First-principles data

Within rev-vdW-DF2, SiH₂I₂ adsorbed on Si-terminated IrSi(011) (axes b < a < c) precovered with 8.9 Cl per nm² (1.57 nm² cell) (remark: it may split as it lands) is found to have a d_I–Si of the adsorbed species of 2.45 Å and a d_Si–H of the adsorbed species of 1.49 Å.